First-principles data

r2SCAN-L gives Al2SiSe (I-42d) a mean electron mass of 0.38 m_e.

PBEsol gives LiBa4B3N6 (Im-3m) a mean electron mass of 0.37 m_e.

PBEsol predicts that In2NbVO8 (I-4) has a mean electron mass of 1.43 m_e.

PBEsol gives Cu4C4N4TeSeS2 (Cm) a mean electron mass of 0.64 m_e.

r²SCAN predicts that Y6TaNbO14 (C2) (remark: doubtful) has a mean electron mass of 1.36 m_e.

PBEsol predicts that Cd5S3Te2 (Imm2) (remark: doubtful: the gap is so narrow that the bands may be inverted) has a mean electron mass of 0.06 m_e.

HISS predicts that LiLa2NbO6 (P2_1/c) (remark: doubtful) has a mean electron mass of 1.20 m_e.

PBEsol gives Ca3MgGe8O20 (Pm) a mean electron mass of 0.31 m_e.

AM05 predicts that ScInS2 (P6_3/mmc) has a mean electron mass of 0.40 m_e.

EV93 predicts that ScSeCl (Pmmn) has a mean electron mass of 1.55 m_e.

HSE06 gives RbNaCuSb (P2_1/m) a mean electron mass of 0.27 m_e.

mBEEF predicts that Sr4SbTe2Cl (I4/mmm) (remark: doubtful) has a mean electron mass of 0.40 m_e.

HISS+SOC predicts that InSnI3 (C2/m) has a mean electron mass of 0.41 m_e.

GLLB-SC predicts that Cd3ZnS3Se (Pmm2) has a mean electron mass of 0.15 m_e.

r²SCAN predicts that CsKMgSnS4 (I222) has a mean electron mass of 0.44 m_e.

HSE06 gives FrNaH2 (P4/nmm) a mean electron mass of 0.42 m_e.